Calculations on Sr2FeO3 (space group Immm) with r2SCAN yield a magnetization M of 0.67 μ_B/atom.
With BEEF-vdW, we obtain for Hf3VS4Se4 (space group Pm) a magnetization M of 0.09 μ_B/atom.
With PBEsol, we obtain for the (001) surface of MnCo4Ge6 (space group I-42m) (4.3 Å thin film) a magnetization M of 0.31 μ_B/atom.
With PBEsol, we obtain for the (10-10) surface of Sc3MnAl3Si2 (space group P-62m) (11.4 Å thin film) (remark: not the ground state) a magnetization M of 0.12 μ_B/atom.
With r2SCAN, we obtain for CrPd8 (space group I4/mmm) a magnetization M of 0.27 μ_B/atom.
With PBEsol, we obtain for the (100) surface of D022 VAl3 (5.6 Å thin film) a magnetization M of 0.10 μ_B/atom.
Calculations on the (001) surface of CoPd2 (space group I4/mmm) (22.2 Å film) with HSE06 yield a magnetization M of 0.94 μ_B/atom.
Calculations on a (0001) film of Ba (about 14 Å thick, with Eu for the outermost Ba) with HSE12 yield a magnetization M of 3.86 μ_B/atom.
Calculations on Mn2AgAuCu2Al2 (space group P-4m2) with PBEsol yield a magnetization M of 0.90 μ_B/atom.
With PBEsol, we obtain for the (010) surface of Sc2V2O7 (space group C2/m) (13.3 Å thin film) a magnetization M of 0.18 μ_B/atom.
Calculations on the (001) surface of Pt6Ni5P (space group Immm) (5.7 Å film) with r²SCAN+rVV10 yield a magnetization M of 0.50 μ_B/atom.
With PBEsol, we obtain for the (001) surface of Ti6TaCo5 (space group Immm) (6.3 Å thin film) a magnetization M of 0.00 μ_B/atom.
With r2SCAN, we obtain for the (110) surface of L21 TiFe2Ga (8.1 Å thin film) a magnetization M of 0.83 μ_B/atom.
With HSE06, we obtain for a (010) film of Pd8AgZn2 (about 10 Å thick (on the ordered crystal's own axes), with Ni for the outermost Pd) a magnetization M of 0.13 μ_B/atom.
Calculations on the (101) surface of Co2PtNi2Al5 (space group P4/mmm) (8.3 Å thin film) with r2SCAN yield a magnetization M of 0.18 μ_B/atom.
With LDA, we obtain for a thin (001)-oriented layer of Ir6NiGa5 (t_film ≈ 13 Å, surface ∥ parent {110}_cubic, outermost Ga → In) a magnetization M of 0.00 μ_B/atom.